Simulation summary

transition-state theory on r2SCAN+rVV10 (no better than guessing on published processes) predicts that the initial uptake of trichloro(cyclopentadienyl)hafnium with no inhibitor on clean Cu(111) vs. hydroxylated m-ZrO$_{2}$(-111) with 4.5 bridging OH/nm² (partial pressure of the precursor: 10 Pa) (remark: this method missed its lab check on sticking probabilities; first steps on ideal surfaces, not a film's selectivity; the limits are for a further step that takes 1 s or no time; this approach missed its lab check on selectivity; uptake on ZrO2 may be too high) has a lower bound on the base-10 logarithm of the uptake rate on Cu(111) relative to ZrO$_{2}$ at 150 °C of -2.9, a lower bound on the base-10 logarithm of the uptake rate on Cu(111) relative to ZrO$_{2}$ at 250 °C of -5.7, a lower bound on the base-10 logarithm of the uptake rate on Cu(111) relative to ZrO$_{2}$ at 350 °C of -7.6, an upper estimate of log10 of the uptake rate on Cu(111) relative to ZrO$_{2}$ at 150 °C of 0.0, an upper estimate of log10 of the uptake rate on Cu(111) relative to ZrO$_{2}$ at 250 °C of 0.0 and an upper estimate of log10 of the uptake rate on Cu(111) relative to ZrO$_{2}$ at 350 °C of 0.0.